Computed values

Formula	Space group	Case	Method	Theoretical VBM–CBM gap [eV]
ordered Bi₂S₀.₅Se₂.₅	-	sheet	GGA-PBEsol	0.87
B₄SbP₃	P4̄3m	-	GGA-PBE	0.92